Relaxed structures from a DFT study of the reaction BH3(g) → BH2* + H* (dissociative adsorption) at the two atoms of one dimer (bare Ge and bare Ge) on clean Ge0.875Sn0.125(001)-2×1, strained to the lattice of Ge (−1.9%)

They can include metastable forms and reference structures, such as a clean host or a free molecule. Learned potentials proposed many of the starting structures, and made any amorphous part.

A slab (BGe99H35Sn13), relaxed in r2SCAN+rVV10 with the first 64 atoms held:
148
Lattice="16.001 0 0 0 16.001 0 0 0 25" pbc="T T F"
H 14.001 0.708 6
H 14.001 3.292 6
H 14.001 4.708 6
H 14.001 7.292 6
H 2 0.843 6.119
H 6 0.843 6.119
H 10.001 0.843 6.119
H 2 3.157 6.119
H 6 3.157 6.119
H 10.001 3.157 6.119
H 2 4.844 6.119
H 6 4.844 6.119
H 10.001 4.844 6.119
H 2 7.157 6.119
H 6 7.157 6.119
H 10.001 7.157 6.119
H 2 8.844 6.119
H 6 8.844 6.119
H 10.001 8.844 6.119
H 14.001 8.844 6.119
H 2 11.157 6.119
H 6 11.157 6.119
H 10.001 11.157 6.119
H 14.001 11.157 6.119
H 2 12.844 6.119
H 6 12.844 6.119
H 10.001 12.844 6.119
H 14.001 12.844 6.119
H 2 15.158 6.119
H 6 15.158 6.119
H 10.001 15.158 6.119
H 14.001 15.158 6.119
Ge 2 2 7.136
Ge 6 2 7.136
Ge 10.001 2 7.136
Sn 14.001 2 7.136
Ge 2 6 7.136
Ge 6 6 7.136
Ge 10.001 6 7.136
Sn 14.001 6 7.136
Ge 2 10.001 7.136
Ge 6 10.001 7.136
Ge 10.001 10.001 7.136
Ge 14.001 10.001 7.136
Ge 2 14.001 7.136
Ge 6 14.001 7.136
Ge 10.001 14.001 7.136
Ge 14.001 14.001 7.136
Ge 0 2 8.596
Sn 4 2 8.596
Ge 8.001 2 8.596
Ge 12.001 2 8.596
Sn 0 6 8.596
Ge 4 6 8.596
Ge 8.001 6 8.596
Ge 12.001 6 8.596
Ge 0 10.001 8.596
Ge 4 10.001 8.596
Ge 8.001 10.001 8.596
Ge 12.001 10.001 8.596
Ge 0 14.001 8.596
Ge 4 14.001 8.596
Ge 8.001 14.001 8.596
Ge 12.001 14.001 8.596
Ge 7.998 0.005 10.031
Ge 12.024 0 10.031
Ge 15.926 0.001 10.01
Ge 7.878 3.997 9.997
Ge 12.104 3.987 9.985
Ge 4.022 7.999 10.011
Ge 11.975 8.006 9.996
Ge 4.016 12.007 10.005
Ge 7.977 12.006 9.989
Ge 12.039 11.999 10.019
Ge 15.97 12.001 10.016
Ge 15.99 3.9 10.117
Ge 3.994 4.098 10.125
Ge 0.084 8.11 10.093
Sn 7.984 7.991 10.2
Sn 4.06 15.903 10.276
Ge 9.997 11.975 11.342
Ge 2.074 8.044 11.448
Ge 1.988 12.022 11.389
Ge 10.013 15.964 11.386
Ge 13.982 -0.001 11.54
Ge 14.002 3.884 11.536
Ge 1.973 4.011 11.476
Sn 10.011 3.968 11.467
Ge 14.007 12.041 11.532
Ge 6.011 12.086 11.483
Ge 1.827 15.997 11.5
Ge 5.972 4.021 11.587
Ge 5.853 7.931 11.643
Ge 10.146 8.004 11.585
Sn 14.001 8.11 11.619
Ge 6.186 15.992 11.72
Ge 9.999 13.951 12.733
Ge 2.034 10.054 12.85
Ge 10.134 10.079 12.841
Ge 1.931 14 12.845
Ge 10.018 1.831 12.947
Ge 1.939 1.996 12.86
Ge 1.971 6.029 12.856
Ge 10.101 6.032 12.997
Ge 13.995 14.018 12.982
Ge 5.945 2.037 13.059
Ge 13.984 1.954 13.052
Ge 5.895 5.972 13.113
Ge 6.058 13.963 13.099
Sn 13.989 5.884 13.239
Sn 6.004 10.058 13.16
Ge 14.01 10.19 13.172
Ge 11.911 13.929 14.296
Ge 3.882 1.883 14.382
Ge 0.034 2.133 14.443
Ge 0.122 10.173 14.439
Ge 0.008 13.858 14.421
Ge 3.904 14.071 14.367
Ge 8.159 14.088 14.412
Ge 11.972 2.151 14.499
Ge 3.855 6.137 14.464
Ge 8.281 10.021 14.486
Ge 11.942 10.29 14.495
Ge 0.195 5.841 14.593
Sn 8.049 6.147 14.649
Ge 3.832 9.888 14.597
Sn 8.002 1.782 14.684
Ge 11.839 5.866 14.704
Ge 11.047 0.024 15.231
Ge 3.002 3.986 15.221
Ge 0.998 8.026 15.292
Ge 2.924 12.021 15.266
Ge 9.191 12.098 15.29
Ge 0.856 15.984 15.256
Ge 11.221 8.123 15.475
Ge 9.134 3.95 15.563
Ge 0.676 3.93 16.134
Ge 3.355 7.977 16.128
Ge 8.76 8.234 16.051
Ge 0.548 12.03 16.089
Ge 11.552 12.18 16.111
Ge 11.511 3.934 16.247
Ge 8.719 15.732 16.241
Sn 3.418 15.973 16.262
H 11.49 8.233 17.166
B 10.201 8.31 17.605
H 10.193 9.399 18.099
H 10.125 7.309 18.254
